DFT results

Q: What does one-shot HSE06 on r²SCAN+rVV10 orbitals and geometries give for a freestanding (001)-oriented rutile TiO2 (P42/mnm) film 10 cation layers thick (2×2 slab model with a 84 Å² cross section, 2 NH3 added to each of its two faces) (remark: not checked against measurements; these methods wrongly put other TiO2 phases below rutile)?
A: The energy with respect to bulk rutile (P42/mnm) and gas-phase NH3 at 0 K is 231.4 meV per cation.